DFT results

Q: What does LDA on r2SCAN+rVV10 geometries give for a free-standing (100) film of 6 cation layers cut from θ (C2/m) Al2O3 (indexed on a 11.8 × 2.9 × 5.6 Å cell, 2×1 cell, with 3 H2O taken up on each face per 33 Å² cell) (remark: not checked against measurements; some molecules are loosely bound and turn easily; sensitive to the arrangement of H)?
A: The magnitude of the vacuum potential step across the slab is 0.00 eV.

Q: What does HSE06 on r2SCAN+rVV10 geometries give for an unsupported 6-cation-layer ZrO$_2$ (001) slab cleaved from the tetragonal P42/nmc phase (indexed on a 3.6 × 3.6 × 5.2 Å cell, with 2 HCl taken up on each face per 26 Å² cell) (remark: not checked against measurements; sensitive to the arrangement of H)?
A: The magnitude of the vacuum potential step across the slab is 0.00 eV and the Δ(E$_{vac}$ − E$_{VBM}$) relative to the bare film (bulk VBM, mean of the two faces) is 1.13 eV.

Task: estimate the r2SCAN on r2SCAN+rVV10 geometries result for an unsupported 8-cation-layer Hf$_{0.5}$Zr$_{0.5}$O$_2$ (100) slab cleaved from the tetragonal P42/nmc phase (indexed on a 3.6 × 3.6 × 5.2 Å cell, Hf and Zr in alternate planes, with 5 H2O taken up on each face per 37 Å² cell) (remark: not checked against measurements; some molecules are loosely bound and turn easily; sensitive to the arrangement of H).
Answer: magnitude of the vacuum potential step across the slab 0.67 eV

Q: What does PBEsol on r2SCAN+rVV10 geometries give for an m-HfO$_2$ (001) slab in vacuum (P21/c, 6 cation layers) (with 1 H2O taken up on each face per 26 Å² cell) (remark: not checked against measurements; sensitive to the arrangement of H)?
A: The magnitude of the vacuum potential step across the slab is 0.00 eV.